First-principles data

* B2 AlCo: r2SCAN root-mean-square displacement of Co along one axis at 298 K 0.057 angstrom, root-mean-square displacement of Al along one axis at 298 K 0.061 angstrom
* B-type O$_3$Sc$_2$ in C2/m, No. 12: r2SCAN root-mean-square displacement of Sc along one axis at 298 K 0.067 angstrom, root-mean-square displacement of O along one axis at 298 K 0.075 angstrom
* ThCr2Si2-type Co$_2$LaP$_2$: r2SCAN root-mean-square displacement of La along one axis at 298 K 0.078 angstrom, root-mean-square displacement of Co along one axis at 298 K 0.074 angstrom, root-mean-square displacement of P along one axis at 298 K 0.075 angstrom
* orthorhombic BiCa$_2$Na$_3$O$_6$ in Fddd, No. 70: r2SCAN root-mean-square displacement of Na along one axis at 298 K 0.110 angstrom, root-mean-square displacement of Ca along one axis at 298 K 0.077 angstrom, root-mean-square displacement of Bi along one axis at 298 K 0.062 angstrom, root-mean-square displacement of O along one axis at 298 K 0.082 angstrom
* tetragonal IrMgO$_6$Ta in P4$_2$nm, No. 102: r2SCAN root-mean-square displacement of Mg along one axis at 298 K 0.071 angstrom, root-mean-square displacement of Ir along one axis at 298 K 0.050 angstrom, root-mean-square displacement of Ta along one axis at 298 K 0.061 angstrom, root-mean-square displacement of O along one axis at 298 K 0.073 angstrom
* monoclinic C$_4$N$_5$Rb in P2$_1$/c, No. 14: r2SCAN root-mean-square displacement of Rb along one axis at 298 K 0.182 angstrom, root-mean-square displacement of C along one axis at 298 K 0.180 angstrom, root-mean-square displacement of N along one axis at 298 K 0.208 angstrom
* orthorhombic Ca$_2$Cu$_2$Ga in Immm, No. 71: r2SCAN root-mean-square displacement of Ca along one axis at 298 K 0.107 angstrom, root-mean-square displacement of Cu along one axis at 298 K 0.108 angstrom, root-mean-square displacement of Ga along one axis at 298 K 0.106 angstrom
* orthorhombic HfS$_4$Sr$_2$ in Pbam, No. 55: r2SCAN+rVV10 root-mean-square displacement of Sr along one axis at 298 K 0.098 angstrom, root-mean-square displacement of Hf along one axis at 298 K 0.102 angstrom, root-mean-square displacement of S along one axis at 298 K 0.089 angstrom
* cubic AuIr$_5$S$_8$ in F$\bar{4}$3m, No. 216: r2SCAN root-mean-square displacement of Au along one axis at 298 K 0.105 angstrom, root-mean-square displacement of Ir along one axis at 298 K 0.071 angstrom, root-mean-square displacement of S along one axis at 298 K 0.077 angstrom
* NdScO3 in Pnma: r2SCAN root-mean-square displacement of Nd along one axis at 298 K 0.069 angstrom, root-mean-square displacement of Sc along one axis at 298 K 0.061 angstrom, root-mean-square displacement of O along one axis at 298 K 0.080 angstrom
* LiMgAsO4 in Pnma: r2SCAN root-mean-square displacement of Li along one axis at 298 K 0.141 angstrom, root-mean-square displacement of Mg along one axis at 298 K 0.077 angstrom, root-mean-square displacement of As along one axis at 298 K 0.065 angstrom, root-mean-square displacement of O along one axis at 298 K 0.086 angstrom
* rhombohedral In$_4$MgSe$_8$Sn in R3m, No. 160: r2SCAN+rVV10 root-mean-square displacement of Mg along one axis at 298 K 0.128 angstrom, root-mean-square displacement of In along one axis at 298 K 0.137 angstrom, root-mean-square displacement of Sn along one axis at 298 K 0.151 angstrom, root-mean-square displacement of Se along one axis at 298 K 0.128 angstrom
* orthorhombic LiP$_5$ in Pna2$_1$, No. 33: r2SCAN root-mean-square displacement of Li along one axis at 298 K 0.255 angstrom, root-mean-square displacement of P along one axis at 298 K 0.104 angstrom
* rutile ZnF2 in P42/mnm: r2SCAN root-mean-square displacement of Zn along one axis at 298 K 0.086 angstrom, root-mean-square displacement of F along one axis at 298 K 0.107 angstrom
* monoclinic CrF$_2$ in P2$_1$/c, No. 14: r2SCAN+U root-mean-square displacement of Cr along one axis at 298 K 0.099 angstrom, root-mean-square displacement of F along one axis at 298 K 0.130 angstrom
* LT-H$_4$Mg$_2$Ni: r2SCAN root-mean-square displacement of Mg along one axis at 298 K 0.106 angstrom, root-mean-square displacement of Ni along one axis at 298 K 0.082 angstrom, root-mean-square displacement of H along one axis at 298 K 0.171 angstrom
* orthorhombic AgMnSe$_4$Sn in Imma, No. 74: r2SCAN root-mean-square displacement of Ag along one axis at 298 K 0.142 angstrom, root-mean-square displacement of Mn along one axis at 298 K 0.113 angstrom, root-mean-square displacement of Sn along one axis at 298 K 0.118 angstrom, root-mean-square displacement of Se along one axis at 298 K 0.115 angstrom
* alpha-BeO$_4$S: r2SCAN root-mean-square displacement of Be along one axis at 298 K 0.089 angstrom, root-mean-square displacement of S along one axis at 298 K 0.076 angstrom, root-mean-square displacement of O along one axis at 298 K 0.100 angstrom
* orthorhombic Ba$_2$MoO$_5$ in Pna2$_1$, No. 33: r2SCAN root-mean-square displacement of Ba along one axis at 298 K 0.095 angstrom, root-mean-square displacement of Mo along one axis at 298 K 0.074 angstrom, root-mean-square displacement of O along one axis at 298 K 0.107 angstrom
* jervisite (NaO$_6$ScSi$_2$): r2SCAN root-mean-square displacement of Na along one axis at 298 K 0.124 angstrom, root-mean-square displacement of Sc along one axis at 298 K 0.066 angstrom, root-mean-square displacement of Si along one axis at 298 K 0.064 angstrom, root-mean-square displacement of O along one axis at 298 K 0.083 angstrom
* cubic Ba$_4$NaO$_{12}$Sb$_3$ in Im$\bar{3}$m, No. 229: r2SCAN root-mean-square displacement of Na along one axis at 298 K 0.082 angstrom, root-mean-square displacement of Ba along one axis at 298 K 0.081 angstrom, root-mean-square displacement of Sb along one axis at 298 K 0.054 angstrom, root-mean-square displacement of O along one axis at 298 K 0.093 angstrom
* orthorhombic CoCs$_2$O$_3$ in Cmce, No. 64: r2SCAN+U root-mean-square displacement of Cs along one axis at 298 K 0.142 angstrom, root-mean-square displacement of Co along one axis at 298 K 0.101 angstrom, root-mean-square displacement of O along one axis at 298 K 0.133 angstrom
* rhombohedral GaGeSe in R$\bar{3}$m, No. 166: r2SCAN+rVV10 root-mean-square displacement of Ga along one axis at 298 K 0.110 angstrom, root-mean-square displacement of Ge along one axis at 298 K 0.109 angstrom, root-mean-square displacement of Se along one axis at 298 K 0.108 angstrom
* KZnCrF6 in P-31c: r2SCAN+U root-mean-square displacement of K along one axis at 298 K 0.133 angstrom, root-mean-square displacement of Zn along one axis at 298 K 0.114 angstrom, root-mean-square displacement of Cr along one axis at 298 K 0.106 angstrom, root-mean-square displacement of F along one axis at 298 K 0.137 angstrom
* rhombohedral FGdO: r2SCAN root-mean-square displacement of Gd along one axis at 298 K 0.064 angstrom, root-mean-square displacement of O along one axis at 298 K 0.076 angstrom, root-mean-square displacement of F along one axis at 298 K 0.089 angstrom
* ZrTe3 in P21/m: r2SCAN+rVV10 root-mean-square displacement of Zr along one axis at 298 K 0.087 angstrom, root-mean-square displacement of Te along one axis at 298 K 0.100 angstrom
* monoclinic B$_2$Se$_6$Sr$_3$ in C2/c, No. 15: r2SCAN+rVV10 root-mean-square displacement of Sr along one axis at 298 K 0.113 angstrom, root-mean-square displacement of B along one axis at 298 K 0.108 angstrom, root-mean-square displacement of Se along one axis at 298 K 0.112 angstrom
* Y(ClO4)3 in P63/m: r2SCAN root-mean-square displacement of Y along one axis at 298 K 0.114 angstrom, root-mean-square displacement of Cl along one axis at 298 K 0.121 angstrom, root-mean-square displacement of O along one axis at 298 K 0.164 angstrom
* orthorhombic O$_7$Pb$_2$Sb$_2$ in Ima2, No. 46: r2SCAN root-mean-square displacement of Pb along one axis at 298 K 0.101 angstrom, root-mean-square displacement of Sb along one axis at 298 K 0.059 angstrom, root-mean-square displacement of O along one axis at 298 K 0.091 angstrom
* MnAlSi in Pnma: r2SCAN root-mean-square displacement of Mn along one axis at 298 K 0.051 angstrom, root-mean-square displacement of Al along one axis at 298 K 0.063 angstrom, root-mean-square displacement of Si along one axis at 298 K 0.064 angstrom
* orthorhombic BiNO$_4$ in Pcca, No. 54: r2SCAN+rVV10 root-mean-square displacement of Bi along one axis at 298 K 0.090 angstrom, root-mean-square displacement of N along one axis at 298 K 0.111 angstrom, root-mean-square displacement of O along one axis at 298 K 0.142 angstrom
* Ba4RhSbO8 in Cmmm: r2SCAN root-mean-square displacement of Ba along one axis at 298 K 0.079 angstrom, root-mean-square displacement of Rh along one axis at 298 K 0.056 angstrom, root-mean-square displacement of Sb along one axis at 298 K 0.056 angstrom, root-mean-square displacement of O along one axis at 298 K 0.094 angstrom